Calculated properties

Si$_{2}$O$_{3}$Cl$_{2}$ (space group I$\bar{4}$2d, no. 122), face: (1 1 0), atoms: as cut by a search for surface states (r2SCAN+rVV10) => calculated energy gap at the crystal face 0.20 eV